- Al4Sb3As (P-43m), interstitial Au, an ordered alloy: DD-RSH-CAM (remark: a lower state may be missing; a charge may not be stable; this method missed its lab check on levels) ZPL position for hole capture by a center of charge 0 1.05 eV, E_rel (h⁺ capture at q = 0) 0.10 eV, average phonon energy ⟨ħω⟩ for hole trapping at a defect of charge 0 24 meV, classical hole capture barrier (q = 0) 2.24 eV, free-to-bound emission peak (radiative hole capture, initial q = 0) 0.95 eV, PL band width W(300 K) for hole capture by the 0 state 0.18 eV
- In-Ga-Zn oxide (amorphous, 10:1:1 metal atomic ratio), In atom (neighbours O at 2.02, 2.11, 2.12, 2.17 and 2.18 Å; nearest metal Zn at 2.92 Å), defect-free, quenched sample 5: LAK ΔSCF on r2SCAN geometries (remark: not checked against measurements; a learned potential made the glass) In 3d chemical shift in binding energy, referenced to the average of all In sites in the defect-free film -0.05 eV
- In-Ga-Zn oxide (amorphous, 3:1:1 metal atomic ratio), In atom (bonded to 5 O at 2.07 to 2.18 Å), defect-free, quenched sample 5: DFT-r2SCAN (remark: such values missed their lab check, which had only other elements; a learned potential made the glass) quadrupole coupling constant C_Q of ¹¹⁵In 247 MHz, electric field gradient asymmetry parameter 0.56
- bare α-quartz SiO2(0001), closed by siloxane bridges, gain peak (mostly the symmetric N-C stretch of CH3 bonded to N) in the infrared difference spectrum (after less before, reacting groups only, field normal to the surface, 20 cm-1 line width) of the step SiMe3(NMe2) → SiMe3* + NMe2*, 1.4 nm² cell: r2SCAN+rVV10 (remark: not checked against measurements; the product may have lower forms) integrated absorption intensity A gained per cell, as for one IR line of equal height 43 km/mol
- hydroxylated β-Ga2O3(010) (5.8 terminal OH/nm², 5.8 bridging OH/nm²), surface O atom (bonded to H and Ga, and to Ga of the adsorbate; donating an H bond to O; 0.5 Å below the adsorbate-free surface's top heavy atom; one of 2 alike) beside the adsorbed product of the step O-H* + O-GaEt2* → (O)2GaEt* + C2H6 (earlier: GaEt3 binds at O-H and loses Et as C2H6), coverage 0.73 per nm²: r2SCAN ΔSCF on r2SCAN+rVV10 geometries (remark: its lab check passed, but had no case like this; the product may have lower forms) O 1s binding energy (referenced to the vacuum level of the adsorbate-free surface, calibrated to one measured line) 536.36 eV, binding energy offset of the oxygen 1s photoemission peak from the substrate's own peak 0.62 eV, O 1s CLS in the initial-state approximation, relative to the substrate peak -0.16 eV, core-hole screening contribution to the O 1s BE shift relative to the substrate signal 0.78 eV
- reaction Ru(C6H6)(tmm)* → Ru(C6H6)* + tmm* on Ru(0001) precovered with 10.1 H per nm², 1.59 nm² cell, tmm: trimethylenemethane: harmonic transition-state theory on RPBE//rev-vdW-DF2 (remark: the barrier may be too high, as the path starts above the reactants' lowest state; the search may have missed a lower arrangement of the layer; the path may rise further; any barrier to entering the layer is left out; only an estimate, as no saddle converged; may be too fast, as any rise to the separated fragments isn't counted) log10 of the reactive sticking coefficient at 300 °C, neglecting site blocking by the layer -12.0
- indium antimonide, calcium substituting for indium (Ca_In), in the growth that favours it most, with chemical potentials relative to the elements of -2.24 eV for Ca and -0.41 eV for In: r2SCAN+rVV10 with HSE06 band edges (remark: an unsure finite-size correction; not checked against measurements) defect formation energy at the valence band maximum (q = 0) 1.92 eV, defect formation energy at the valence band maximum (q = -1) 2.00 eV, E_form (EF at midgap) 1.82 eV
- otherwise adsorbate-free AlN(11-20), reaction H2O(g) + H* → OH* + H2(g) (exchange with a surface group; the molecule's H atom bonds to the surface group's H atom, and the rest of the molecule stays on the surface) at a surface Al atom, 1.07 nm² cell: RPBE//r2SCAN+rVV10 (remark: not checked against measurements; a lower path may exist; the saddle may be that of another motion) transition-state energy above the adsorbed reactants 1.07 eV, transition-state energy relative to the separated reactants -0.37 eV, E(TS) − E(adsorbed products) 0.05 eV, overall ΔE‡ including the desorption step (greatest rise from any state to any that follows it) 1.07 eV
- sapphire (alumina), hafnium-vacancy pair (Hf_Al–v_O), charge +1: DFT-r2SCAN (remark: the vacancy's electrons may be shared out unevenly) QTAIM charge of a single O atom 2.2 Å away from the defect centre -1.58 e, QTAIM charge of a single O atom 2.3 Å away from the defect centre -1.58 e, QTAIM charge of a single Al atom 2.3 Å away from the defect centre 2.45 e, QTAIM charge of a single Al atom 2.4 Å away from the defect centre 2.31 e, ⟨q_Bader⟩ over 2 O atoms at 2.4 Å from the defect centre -1.54 e, QTAIM charge of a single Al atom 2.6 Å away from the defect centre 2.45 e
- amorphous Ga-Zn mixed oxide with a molar Ga-to-Zn ratio of 1:1, O atom (neighbours Ga at 1.83 Å (which has 4 O), Ga at 1.88 Å (4 O), Ga at 2.11 Å (5 O)), defect-free, quenched sample 7, 1 eV broadening, energy scale calibrated to ZnO's measured peak: r2SCAN with a full core hole (remark: such values missed their lab check; a learned potential made the glass) oxygen K-edge photoabsorption onset (defined by σ reaching 0.25 Mb) 532.51 eV, normalized first moment of the O K-edge XAS spectrum over 528–548 eV 538.58 eV, X-ray absorption peak energy Ep (O K edge, 1st of 2 peaks) 534.2 eV, O K-edge absorption peak energy (2nd of 2 peaks) 540.2 eV
- gas-phase dissociative electron attachment e⁻ + VEtCl3 → VCl3 + C2H5⁻: CCSD(T)//ωB97X-D3(BJ) (remark: not checked against measurements; some of this molecule's thresholds have a large triples correction) thermochemical threshold Eth(0 K) 2.13 eV
- pristine NiAl(110), ordered monolayer of the phosphonic acid C18H39O3P (R-PO(OH)2 → RPO3H* + ½ H2, R = octadecyl), 4.33 molecules per nm², 1 per cell: rev-vdW-DF2 (remark: this kind of calculation missed its lab check; such changes were mostly too negative) change in work function after coating (Δφ) -1.92 eV
- In-Ga-Zn oxide (amorphous, 2:3:1 metal atomic ratio), O atom (of those within 4 Å) whose 1s level changes most at an O vacancy (charge +2): LAK ΔSCF on r2SCAN geometries (remark: not checked against measurements; a learned potential made the glass; some sites include a lasting rearrangement of the glass) O 1s XPS BE shift variability between sites (1 SD, n = 36) 0.49 eV
- amorphous Ta2O5 with 4.7 OH per nm², Cl atom (bonded to Mo; accepting an H bond from O; Cl-Mo 2.36 Å) of intact adsorbed MoO2Cl2, coverage 0.79 per nm²: HSE06 ΔSCF on r2SCAN+rVV10 geometries (remark: its lab check passed, but had no case like this; one small patch, and a learned potential made the glass; the surface is metastable, as it has a lower form) Cl 2p3/2 binding energy (referenced to the vacuum level of the adsorbate-free surface, calibrated to one measured line) 203.43 eV
- uncovered amorphous InGaZnO4, band of the antisymmetric C-H stretch of CH3 bonded to two Zn (the higher in wavenumber of 2 such; one mode per cell) at the reacting site after the step AlMe2* → AlMe* + Me* (earlier: AlMe3 monomer dissociates at its bond to Me), 1.2 nm² cell: r2SCAN+rVV10 (remark: such values missed their lab check in r2SCAN+rVV10; one small patch, and a learned potential made the glass; the product may have lower forms) harmonic frequency 3099 1/cm, Morse estimate of the anharmonic vibrational wave number 2971 1/cm, harmonic frequency with H replaced by D 2292 1/cm
- reaction (Cp)* → cyclo[CCHCHCHCH]* + H* on Co/Si-terminated CoSi(100) precovered with 15.4 Si per nm², 1.17 nm² cell: rev-vdW-DF2 (remark: this method missed its lab check on clean surfaces' barriers; the surface itself rearranges; the layer rearranges into a higher form than its reference, and a lower one may exist) reaction barrier measured from the adsorbed reactant 1.73 eV, reverse reaction barrier with respect to separately adsorbed products 1.55 eV, ΔEa,app (covered − clean), with gas-phase reference states 0.31 eV
- gas-phase dissociative electron attachment e⁻ + InPhCl2 → InPhCl⁻ + Cl: CCSD(T)//ωB97X-D3(BJ) (remark: not checked against measurements) thermochemical threshold Eth(0 K) 1.46 eV
- O vacancy plus added NH near the interface between amorphous La2O3 and the amorphous SiO2 beneath it, 0.5 Å into the amorphous La2O3 from interface 1: HISS (remark: one site in one model; the glass itself may hold the carrier; the passivant doesn't stay bonded at the defect; includes a wider rearrangement of the stack; involves a charge at which the stack's own anions bond to each other; an unsure charge correction; its depth differs with its charge; the same calculation in HSE06 missed its lab check) (+6/+5) charge transition level above the VBM of amorphous La2O3 0.88 eV
- bilayer of GaSe-type Ga2SSe (Se-Ga-Ga-S from the bottom) on SnS2 in AbC AbbA stacking, sites lettered from the bottom, anions in capitals, strained to a common lattice: r2SCAN+rVV10 (remark: not checked against measurements) distance from the top atomic plane of the lower layer to the bottom atomic plane of the upper layer 3.185 Å, electrostatic potential of the top vacuum region relative to the bottom one -167.8 mV, interlayer shear phonon frequency with the layers treated as rigid 16.1 1/cm, rigid-layer breathing mode frequency 28.6 1/cm, transferred electron density Δn (bottom layer → top layer) -1.67 ×10¹² cm⁻²
- *O3 → *O2 + *O on CH2CHCH2*-precovered Rh(211), 2.8 CH2CHCH2* nm⁻², 1.07 nm² cell: harmonic transition-state theory on optB88-vdW//rev-vdW-DF2 (remark: the same calculation in rev-vdW-DF2 missed its lab check on clean surfaces' barriers; an adsorbed state may be short-lived; it may split as it lands; the layer rearranges into a higher form than its reference, and a lower one may exist; no saddle, as the path falls straight to the products) log₁₀ of the forward rate constant kf (s⁻¹) at 200 °C 13.0, log₁₀ of the forward rate constant kf (s⁻¹) at 300 °C 13.1, log₁₀ of the forward rate constant kf (s⁻¹) at 400 °C 13.1
- splitting of chemisorbed MoO2Br into adsorbed MoOBr and an oxygen adatom on Si-terminated Mo5Si3(110): r2SCAN+rVV10//rev-vdW-DF2 (remark: the same calculation in rev-vdW-DF2 missed its lab check; the barrier may be far too high, as the top wasn't joined to the reactant; no saddle, as the path falls straight to the products) ΔE_max of the proposed path vs. adsorbed reactant 0.52 eV
- Sc(OH)2(H2O)-OSc(OH)2(H2O) cluster model of Sc2O3 at the third transition state of scandium–oxygen bond scission by HF2⁻ in water, 3 further explicit waters, etchant at 1 mol/L, a path on which the metal first binds the new group; at this point: Sc-O breaks: ωB97M-V/SMD//B3LYP-D4 Wiberg bond index of the Sc–O bond to the leaving group 0.07, intrinsic atomic orbital (IAO) charge on the Sc center 1.42 e, net atomic charge of the leaving O from IAO population analysis -0.87 e
- interstitially incorporated H close to where an amorphous SiO2 film meets a single layer of MoS2, 0.4 Å into the monolayer MoS2 from interface 1, bonded to 1 O at charge +1, bonded to 1 S at charge -1: HISS (remark: one site in one model; the same calculation in HSE06 missed its lab check) CTL (0/-1) referenced to the VBM of single-layer MoS2 1.96 eV
- gaseous MoCp2Br2, name: dibromobis(cyclopentadienyl)molybdenum: G0W0@ωB97X-D3(BJ)//ωB97X-D3(BJ) (remark: not checked against measurements) ionisation energy of occupied level 19, counted from the highest, degenerate levels grouped 21.8 eV, ionisation energy of occupied level 20, counted from the highest, degenerate levels grouped 23.4 eV, ionisation energy of occupied level 21, counted from the highest, degenerate levels grouped 27.9 eV
- O diffusion along the Σ19 (116)[1-10] symmetric tilt grain boundary in bcc W: RPBE (remark: the same calculation in r2SCAN missed its lab check) migration activation energy Em of the O interstitial along [1-10] 0.95 eV, migration activation energy Em of the O interstitial along [33-1] 3.21 eV
- 2H-tungsten disulfide, missing sulfur atom (v_S), net spin 0 μB at charge 0 and 1 μB at charge -1: DFT-HSE06 (remark: such values missed their lab check) emission bandwidth at 0 K for electron capture by a center of charge 0 0.10 eV, PL band width W(0 K) for hole capture by the -1 state 0.09 eV
- interstitial O at the interfaces of SiO2 on both polar surfaces of Al0.25Ga0.75N, 2.4 Å into the Al0.25Ga0.75N from interface 2, the N face, (000-1), of Al0.25Ga0.75N against SiO2, bonded to 2 Al + 2 Ga at charge +2, bonded to 2 Al + 1 Ga at charge -2: DFT-HSE06 (remark: one site in one model; this method missed its lab check) 14N isotropic hyperfine interaction at the main spin-bearing atom, charge state -1 34.2 MHz
- splitting of CH3C(C)CH* into CH3CC* + CH* on the mixed aluminum/ruthenium-terminated RuAl(110) surface: harmonic transition-state theory on rev-vdW-DF2 (remark: this method missed its lab check on barriers) log₁₀ of the forward rate constant kf (s⁻¹) at 200 °C 5.6, log₁₀ of the forward rate constant kf (s⁻¹) at 300 °C 7.0, log₁₀ of the forward rate constant kf (s⁻¹) at 400 °C 7.9, log10 of the backward rate constant in site⁻¹ s⁻¹ at 300 °C and unit coverages 3.0
- Si(100)-(2×1), with one Br on each dimer atom, etch step (*Si)2(*SiBr)SiBr + H(g) → (*Si)(*SiBr)SiHBr + *Si• (H• breaking the Si-Si back bond), 1.18 nm² cell: transition-state theory on HSE06-D3(BJ)//r2SCAN+rVV10 (remark: this method missed its lab check on barriers; semilocal DFT tends to lower or remove radicals' barriers; the saddle may be that of another motion) log10 r (r in s⁻¹ per free site) from the gas phase at 1 Torr, 25 °C 4.3, log10 r (r in s⁻¹ per free site) from the gas phase at 1 Torr, 250 °C 4.7, log10 r (r in s⁻¹ per free site) from the gas phase at 1 Torr, 600 °C 5.0
- Si vacancy near the interface of nitrided SiO2 on Si(110), 2.7 Å into the Si from interface 1, at a site bonded to 4 Si: HISS (remark: one site in one model; a nearby site is lower; a lower state of another sort isn't counted; the defect moves or rebonds away from this site; includes a wider rearrangement of the stack; its rebonding leaves an atom further out short of a bond; the same calculation in HSE06 missed its lab check) effective correlation energy U (negative for negative-U behavior), charge state -1 -0.21 eV
- amorphous phase of Al3O3N, reaction Al-O + H2 → Al-H + H-O of one molecule with one Al-O bond, at one 1.84 Å bond picked as typical, with the attacked Al bonded to 3 O and 1 N, and the leaving O to 3 Al at angles of 112° and 141° to the bond: rev-vdW-DF2 on r2SCAN+rVV10 geometries (remark: the same calculation in r2SCAN+rVV10 missed its lab check on reaction energies; a learned potential made the glass; other bonds change too; the search is unsure in glasses with a metal; the molecule falls apart with no barrier) reaction energy ΔE referenced to the isolated molecule and the bare glass, negative if favorable 1.93 eV
- cubic strontium titanate, erbium substituting for strontium (Er_Sr), in the growth that favours it most, with chemical potentials relative to the elements of -2.54 eV for Er and -2.13 eV for Sr: r2SCAN with HSE06 band edges + a hydrogenic model with r2SCAN's band mass (remark: the guest's 4f shell is frozen; not checked against measurements) defect formation energy at the valence band maximum (q = 0) 0.38 eV